zinc polonide (P6₃mc), biaxially strained by +1% in the (0001) plane | SG4 | E_strained − E_unstrained: 1.378 meV/atom | average in-plane stress (tensile positive): 0.789 GPa
Co₂Ru₄Ni₆Cu₃ (C2/m), uniaxial strain ε = -2.25% along [010] | HSE12 (remark: doubtful) | E_strained − E_unstrained: 2.726 meV/atom | uniaxial stress σ (positive in tension): -3.890 GPa